Calculated properties

bare Ru(0001), reaction HfCpCl3 → C5H4Cl3Hf* + H* (by C-H scission; HfCpCl3 = trichloro(cyclopentadienyl)hafnium) at a full inhibitor layer of aniline (bound by aniline → C6H6N* + ½ H2; 1.9 per nm²), 1.57 nm² cell, gas at 10 Pa by transition-state theory on rev-vdW-DF2//r2SCAN+rVV10 (remark: not checked against measurements; with estimated vibrations) → Arrhenius activation energy of the surface reaction starting from the adsorbed state at 250 °C 1.02 eV, common logarithm of the forward reaction rate coefficient (per second, from the adsorbed state) at 250 °C 3.5, log10 of the back-reaction rate constant in s⁻¹ at 250 °C 7.8, log10 of the reaction probability at 250 °C 0.0
amorphous SiO2 with a methylated surface, used as a model of SiOCH, having 2.8 Si-CH3 and 1.4 OH per square nanometer, reaction O-H* + SiMe2Cl2 → O-SiMe2Cl* + HCl (SiMe2Cl2 = dichlorodimethylsilane), 1.45 nm² cell, gas at 10 Pa by transition-state theory on rev-vdW-DF2//r2SCAN+rVV10 (remark: this method missed its lab check on sticking probabilities; one patch of a glass that a learned potential made; the slab may have a lower form) → Arrhenius activation energy of the surface reaction starting from the adsorbed state at 250 °C 1.10 eV, common logarithm of the forward reaction rate coefficient (per second, from the adsorbed state) at 250 °C 1.0, log10 of the back-reaction rate constant in s⁻¹ at 250 °C -0.7, log10 of the reaction probability at 250 °C -11.0
bare W(110), reaction Hf(NEtMe)4 → C12H31HfN4* + H* (by C-H scission; Hf(NEtMe)4 = tetrakis(ethylmethylamido)hafnium) at a full inhibitor layer of ethanol (bound by EtOH → C2H5O* + ½ H2; 6.7 per nm²), less one molecule per cell,, 1.48 nm² cell, gas at 10 Pa by transition-state theory on optB88-vdW//r2SCAN+rVV10 (remark: not checked against measurements; the reference layer relaxed to a lower form; with estimated vibrations) → Arrhenius activation energy of the surface reaction starting from the adsorbed state at 250 °C 1.82 eV, common logarithm of the forward reaction rate coefficient (per second, from the adsorbed state) at 250 °C -8.1, log10 of the back-reaction rate constant in s⁻¹ at 250 °C 4.0, log10 of the reaction probability at 250 °C -19.4
a-Si3N4 slab terminated by NH2 (4.3 nm⁻²) and NH (4.3 nm⁻²), reaction CH3O3S* + H2O → MeSO3H + OH* at a full inhibitor layer of methanesulfonic acid (bound by MeSO3H + NH2* → CH3SO3* + NH3; 3.4 per nm²), 1.16 nm² cell, gas at 10 Pa by transition-state theory on optB88-vdW//r2SCAN+rVV10 (remark: r2SCAN+rVV10 missed its lab check on layers' densities and losses; its edge-sharing tetrahedra may be unusually reactive; one patch of a glass that a learned potential made; the slab has a lower form) → Arrhenius activation energy of the surface reaction starting from the adsorbed state at 250 °C 1.70 eV, common logarithm of the forward reaction rate coefficient (per second, from the adsorbed state) at 250 °C -4.7, log10 of the back-reaction rate constant in s⁻¹ at 250 °C -3.4, Arrhenius desorption energy E_des of the gaseous product, T = 250 °C 1.27 eV, lg(k_des/s⁻¹) for gaseous product desorption, T = 250 °C 6.0, log10 of the reaction probability at 250 °C -15.4
a-Al2O3 (7.2 OH/nm²), reaction [C11H19O2]* + Mo(CO)6 → [C11H19O2]Mo(CO)5* + CO at a full inhibitor layer of 2,2,6,6-tetramethyl-3,5-heptanedione (enol) (bound by Hthd + OH* → C11H19O2* + H2O; 1.8 per nm²), 1.11 nm² cell, gas at 10 Pa by transition-state theory on rev-vdW-DF2//r2SCAN+rVV10 (remark: not checked against measurements; one patch of a glass that a learned potential made; the slab has a lower form; with estimated vibrations) → Arrhenius activation energy of the surface reaction starting from the adsorbed state at 250 °C 1.97 eV, common logarithm of the forward reaction rate coefficient (per second, from the adsorbed state) at 250 °C -6.7, log10 of the back-reaction rate constant in s⁻¹ at 250 °C 7.1, log10 of the reaction probability at 250 °C -21.0
bare TiN(100) surface, reaction [C2H3O2]* + MoF6 → F* + [C2H3O2]MoF5* at a full inhibitor layer of acetic acid (bound by AcOH → C2H3O2* + ½ H2; 5.6 per nm²), less one molecule per cell,, 1.78 nm² cell, gas at 10 Pa by transition-state theory on optB88-vdW//r2SCAN+rVV10 (remark: not checked against measurements; with estimated vibrations) → Arrhenius activation energy of the surface reaction starting from the adsorbed state at 400 °C 2.05 eV, common logarithm of the forward reaction rate coefficient (per second, from the adsorbed state) at 400 °C -2.1, log10 of the site-normalised forward rate (s⁻¹) at 400 °C, reverse step neglected -2.1
Cu (111), bare, reaction C2H3O2* + H2O → AcOH + OH* at a full inhibitor layer of acetic acid (bound by AcOH → C2H3O2* + ½ H2; 6.7 per nm²), 1.48 nm² cell, gas at 10 Pa by transition-state theory on rev-vdW-DF2//r2SCAN+rVV10 (remark: r2SCAN+rVV10 missed its lab check on layers' densities and losses; includes a rearrangement of the surface; other bonds change too) → Arrhenius activation energy of the surface reaction starting from the adsorbed state at 250 °C 0.36 eV, common logarithm of the forward reaction rate coefficient (per second, from the adsorbed state) at 250 °C 9.2
a-HfO2 (6.7 OH/nm²), reaction [C5HF6O2]* + HfCp(NMe2)3 → NMe2* + [C5HF6O2]Hf(C5H5)(NMe2)2* (HfCp(NMe2)3 = (cyclopentadienyl)tris(dimethylamido)hafnium) at a full inhibitor layer of hexafluoroacetylacetone (enol) (bound by Hhfac + OH* → C5HO2F6* + H2O; 2.5 per nm²), 1.19 nm² cell, gas at 10 Pa by transition-state theory on optB88-vdW//r2SCAN+rVV10 (remark: not checked against measurements; from a constrained structure, not a true saddle; one patch of a glass that a learned potential made; with estimated vibrations) → Arrhenius activation energy of the surface reaction starting from the adsorbed state at 250 °C 4.24 eV, common logarithm of the forward reaction rate coefficient (per second, from the adsorbed state) at 250 °C -32.8, log10 of the reaction probability at 250 °C -43.5